DFT results

beta-N4Si3, Si-on-N antisite neighboring a Si-on-N antisite, charge -2, on the N site with 3 Si at 1.73 to 1.74 Å / DFT (r2SCAN) (remark: such values missed their lab check) / defect-induced change in the 1s binding energy of one nitrogen atom 2.6 Å from the center of the defect (initial-state model, relative to the perfect crystal): -1.59 eV / defect-induced change in the 1s binding energy of one nitrogen atom 3.5 Å from the center of the defect (initial-state model, relative to the perfect crystal): -0.75 eV / nitrogen 1s initial-state chemical shift in binding energy, referenced to the perfect lattice and averaged over the 2 atoms in the lower-valued of 2 distinct sets lying 3.8 Å from the centre of the defect: -1.22 eV / N 1s BE shift vs. defect-free bulk in the initial-state approximation (single atom 3.8 Å from the defect centre, higher-valued of 2 environments at this distance): -1.00 eV / defect-induced change in the 1s binding energy of one nitrogen atom 3.9 Å from the center of the defect (initial-state model, relative to the perfect crystal): -0.99 eV / initial-state E_B(defective) − E_B(pristine) for N 1s, averaged over 2 atoms 4.1 Å from the defect center: -0.74 eV
Si2N2O (Cmc21), N on O's site next to N on O's site, charge +2 / DFT (r2SCAN) (remark: such values missed their lab check) / initial-state E_B(defective) − E_B(pristine) for N 1s, averaged over 2 atoms 3.6 Å from the defect center: 1.65 eV / defect-induced change in the 1s binding energy of one oxygen atom 3.9 Å from the center of the defect (initial-state model, relative to the perfect crystal): 1.20 eV / initial-state E_B(defective) − E_B(pristine) for N 1s, averaged over 2 atoms 4.0 Å from the defect center: 1.62 eV
wurtzite GaN (P63mc), Sc substitutional on Ga neighboring a Li substitutional on Ga, charge -2 / DFT (r2SCAN) (remark: such values missed their lab check) / defect-induced change in the 1s binding energy of one nitrogen atom 1.3 Å from the center of the defect (initial-state model, relative to the perfect crystal): -2.22 eV / defect-induced change in the 1s binding energy of one nitrogen atom 2.1 Å from the center of the defect (initial-state model, relative to the perfect crystal): -1.63 eV / initial-state E_B(defective) − E_B(pristine) for N 1s, averaged over 2 atoms 2.7 Å from the defect center: -1.23 eV / initial-state E_B(defective) − E_B(pristine) for N 1s, averaged over 2 atoms 3.1 Å from the defect center: -1.82 eV / defect-induced change in the 1s binding energy of one nitrogen atom 3.5 Å from the center of the defect (initial-state model, relative to the perfect crystal): -1.04 eV
2H-AlN, S substitutional on N neighboring a Ga substitutional on Al, charge +1 / DFT (r2SCAN) (remark: such values missed their lab check) / nitrogen 1s initial-state chemical shift in binding energy, referenced to the perfect lattice and averaged over the 2 atoms in the lower-valued of 2 distinct sets lying 2.4 Å from the centre of the defect: 0.74 eV / N 1s BE shift vs. defect-free bulk in the initial-state approximation (single atom 2.4 Å from the defect centre, higher-valued of 2 environments at this distance): 0.80 eV / defect-induced change in the 1s binding energy of one nitrogen atom 3.0 Å from the center of the defect (initial-state model, relative to the perfect crystal): 0.45 eV / initial-state E_B(defective) − E_B(pristine) for N 1s, averaged over 2 atoms 3.8 Å from the defect center: 0.41 eV / defect-induced change in the 1s binding energy of one nitrogen atom 5.3 Å from the center of the defect (initial-state model, relative to the perfect crystal): 0.68 eV
h-BN (P63/mmc), N-on-B antisite neighboring an Al substitutional on B, at the measured lattice, charge +2 / DFT (r2SCAN) (remark: such values missed their lab check) / defect-induced change in the 1s binding energy of one nitrogen atom 3.0 Å from the center of the defect (initial-state model, relative to the perfect crystal): 5.12 eV